DFT results

Formula & Space group & Theory & ρ [g cm⁻³] & Formation energy ΔEcp relative to the most competing phases [meV/atom] & E_coh per atom [eV/atom] & N(EF) [per eV per atom] \\
\hline
NbV2C & Cmcm & r²SCAN & 7.25 & 27 & 6.27 & 0.43 \\